Q: What does DFT-r2SCAN give for Hf2CBi [P63/mmc]?
A: The permittivity at 633 nm (ε1) is -3.6 and the permittivity at 633 nm (ε2) is 16.

Task: estimate the DFT-r2SCAN result for Ba2AuIn3 [Cm].
Answer: magnetisation 0.020 T and spin polarisation at Fermi level 17 %

Task: estimate the r²SCAN+rVV10 shifted to the HSE06 gap result for BaHgBr6 [P2/m].
Answer: refractive index at long wavelengths 2.18, electronic permittivity 4.76, refractive index at 589 nm 2.52, birefringence at long wavelengths 0.841, birefringence at 589 nm 1.449 and onset of direct absorption at 1 per μm 2.74 eV

Q: What does DFT-r2SCAN give for Ni8Al2Si [C2/m]?
A: The unscreened plasma energy of free electrons is 4.27 eV, the least unscreened plasma energy over polarisations is 3.90 eV, the lowest plasmon is 18.68 eV, the plasmonic quality −ε1/ε2 at 633 nm is 0.48, the sunlight absorbed by an opaque piece is 36 % and the daylight through a 10 nm film is 28 %.

Task: estimate the DFT-HSE06 result for Sr3ZnTc2O9 [P-3m1].
Answer: calculated least direct gap 1.40 eV

Q: What does DFT-r2SCAN give for Sc2NiSi2 [C2/m] (remark: metallic, and in good metals electrons carry most of the heat)?
A: The bulk over shear modulus is 1.63, the longitudinal sound speed is 7.33 km/s, the transverse sound speed is 4.26 km/s, the mean sound speed is 4.73 km/s, the Debye temperature is 558 K and the minimum lattice thermal conductivity is 1.4 W/(m K).

Task: estimate the DFT-r2SCAN result for Ca3ZnGa2 [Cmmm].
Answer: bulk modulus 40 GPa

Task: estimate the r²SCAN+rVV10 result for C2H6BaN4O5 [P21/c].
Answer: energy above hull 157 meV/atom, cohesive energy 4.60 eV/atom and density 2.71 g/cm³